r2SCAN+rVV10 predicts that a single Ru adatom on the Mo(110) surface alloy with 25 at.% Al in the outermost layer (remark: the added element's arrangement is assumed) has a shortest adatom–Mo bond length at the global-minimum site of 2.36 Å, an adsorption height at the most stable site, measured from the clean surface's topmost atom of 1.54 Å, a Bader charge in the most favourable adsorption site of -0.95 e and a Hirshfeld spin moment (absolute value) of the adsorbed atom at its global-minimum adsorption site of 0.00 μ_B.